{"compound": "β-trisilicon tetranitride", "space_group": "P63/m", "system": "substitutional P impurity at the N site, N(6h) site, charge state 0, P displaced off-site on relaxation, defect density 1e20 cm⁻³, isotropic average", "method": "HSE06 (partly with r²SCAN force constants) + T-matrix and Boltzmann transport", "remark": "the same calculation in r2SCAN missed its lab check; may not be converged in the phonon mesh; this method makes the pure crystal's conductivity far too high; a defect's relative effect may be much too large", "loss of lattice thermal conductivity (LTC) at 300 K [%]": 49}
{"compound": "Ti(CH3CH(CH2)CH3)Cl3(ad) → TiCl3(ad) + CH3CH(CH2)CH3(ad) on Al3Ti(110) (Al-terminated)", "method": "harmonic transition-state theory on r²SCAN+rVV10//rev-vdW-DF2", "remark": "the same calculation in rev-vdW-DF2 missed its lab check on barriers", "log10 of the forward rate coefficient in s⁻¹ at 200 °C": 8.9, "log10 of the forward rate coefficient in s⁻¹ at 300 °C": 9.7, "log10 of the forward rate coefficient in s⁻¹ at 400 °C": 10.4}